Simulation summary

With HSE06 on r2SCAN geometries, we obtain for an O atom (bonded to 3 Ga; 2.53 Å from the defect) at an O vacancy holding two H (charge 0; as two H on metals; the missing O was bonded to 3 Ga; nearest metals Ga at 2.0 Å, Ga at 2.1 Å, Ga at 2.5 Å, Ga at 3.4 Å and In at 3.5 Å) in amorphous In-Ga oxide (In:Ga = 1:5) (remark: such values missed their lab check; a learned potential made the glass) a quadrupole coupling C_Q of ¹⁷O of 6.38 MHz.
Calculations on gaseous ScO(OH) (name: hydroxooxoscandium) with binary-encounter-Bethe (BEB) theory on Hartree-Fock orbitals with an ωB97M-V threshold (remark: not checked against measurements) yield a total electron-impact ionization cross section at 10 eV of 0.0428 Å², a total electron-impact ionization cross section at 12 eV of 0.471 Å² and a total electron-impact ionization cross section at 15 eV of 1.50 Å².
Calculations on a single W adatom on Ir(111) under 1.5% of biaxial compression with r2SCAN+rVV10 (remark: not checked against measurements) yield a hopping diffusion barrier in the easiest direction of 0.639 eV.
With DD-PBE0 on HSE06 geometries, we obtain for B on the Si site neighboring Be on the Si site in 4H-silicon carbide (4H polytype, charge 0, spin 1/2, on the hexagonal site of Si and the hexagonal site of Si, about C1 symmetry, nucleus: C with 1 Be at 1.81 Å and 3 Si at 1.86 Å, 3.07 Å from the atom with the most spin) (remark: the cell is far too small for this state) an isotropic ¹³C hyperfine coupling a of 4.48 MHz, an axial ¹³C hyperfine coupling b (A∥ = a + 2b) of 5.47 MHz and a net spin on the atom (in its Voronoi cell) of 0.051 electrons.
With r2SCAN + transition-state theory with a kT/h prefactor, we obtain for a Si dangling bond (backed by three N) near the interface of Si3N4 on the polar faces of Al0.25Ga0.75N (5.1 Å into the amorphous Si3N4 from interface 2, the N face, (000-1), of Al0.25Ga0.75N against Si3N4, total charge 0, reaction: Si• + NH3 → Si-NH2 + H) (remark: one path at one site in one model; the bonds that change differ from those named; not checked against measurements) a log10 of the zero-point-corrected reverse rate per second (at 125 °C) of 9.6 and a log10 of the zero-point-corrected reverse rate per second (at 400 °C) of 11.2.
Calculations on a Zn atom (bonded to 4 O; 3.55 Å from the defect) at an O vacancy holding two H (charge +2; as one H on metal and a hydroxyl; the missing O was bonded to 1 Ga and 3 Zn; nearest metals Zn at 1.7 Å, Zn at 2.0 Å, Zn at 2.9 Å, Ga at 3.0 Å and Zn at 3.1 Å) in amorphous Ga-Zn oxide (Ga:Zn = 1:2) with r2SCAN (remark: not checked against measurements; a learned potential made the glass; includes a lasting rearrangement of the glass; without the cell's charged background, about 0.2 eV higher per unit of positive charge; with the core hole its sign may differ) yield an initial-state Zn 1s binding-energy shift (relative to its element's mean in the defect-free film) of 0.17 eV and an initial-state Zn 1s binding-energy shift (relative to the same atom without the defect) of 0.15 eV.
With r2SCAN, we obtain for a Ga atom (bonded to 4 O; to 5 O without the defect; 2.67 Å from the defect) at interstitial H (charge +1; as a hydroxyl; nearest metals Ga at 2.3 Å, Ga at 2.4 Å, Ga at 2.7 Å, Ga at 2.7 Å and Ga at 3.0 Å) in amorphous form of Ga2O3 (remark: not checked against measurements; a learned potential made the glass; without the cell's charged background, about 0.2 eV higher per unit of positive charge; with the core hole its sign may differ) an initial-state Ga 1s binding-energy shift (relative to its element's mean in the defect-free film) of 0.17 eV and an initial-state Ga 1s binding-energy shift (relative to the same atom without the defect) of 0.20 eV.
Calculations on the reactant complex of the gas-phase reaction HfCp2Cl2 + Si(OSiH3)3 → HfCp2Cl + SiCl(OSiH3)3 (doublet; second reactant: a molecular model of an E′ centre, which is a threefold Si with an unpaired electron; surface modeled: silica) with ωB97M-V//ωB97X-D3(BJ) (remark: not checked against measurements; strong spin-orbit coupling is left out) yield an enthalpy at 298 K relative to the separated reactants of -34.0 kJ/mol.
Calculations on Sb_W substitutional defect in amorphous W2N (mean over sites) with RPBE on r2SCAN geometries (remark: not checked against measurements; a learned potential made the glass; only 2 sites gave a value; sites were chosen for an easy hop of the host's atom) yield a binding energy to a neighbouring W vacancy (positive if they attract) of 0.55 eV.
Calculations on gaseous RhMeF2 (name: difluoro(methyl)rhodium) with G0W0@ωB97X-D3(BJ)//ωB97X-D3(BJ) (remark: not checked against measurements) yield a binding energy of occupied level 1 (counted from the highest, with levels of like energy grouped) of 10.1 eV, a binding energy of occupied level 2 (counted from the highest, with levels of like energy grouped) of 10.9 eV, a binding energy of occupied level 3 (counted from the highest, with levels of like energy grouped) of 10.9 eV, a binding energy of occupied level 4 (counted from the highest, with levels of like energy grouped) of 11.5 eV, a binding energy of occupied level 5 (counted from the highest, with levels of like energy grouped) of 11.9 eV and a binding energy of occupied level 6 (counted from the highest, with levels of like energy grouped) of 12.6 eV.
Calculations on Li on the Ga site neighboring S on the N site in wurtzite gallium nitride (in its lowest form at each charge) with DD-r2SCAN (remark: not checked against measurements) yield a transition level above valence band (+1/0) of 0.64 eV, a pressure coefficient of the transition level's height above the valence band (+1/0) of -5 meV/GPa and a pressure coefficient of the transition level's depth below the conduction band (+1/0) of 43 meV/GPa.
With r2SCAN, we obtain for Sn_Al substitution at the (112)[1-10] STGB in θ-CuAl2 (1.21 solute atoms per nm²) (remark: not checked against measurements; may include another fault beside the boundary; a lower structure may exist) a segregation energy from the same sort of site in bulk CuAl2 (negative if bound) (most stable site) of -0.29 eV.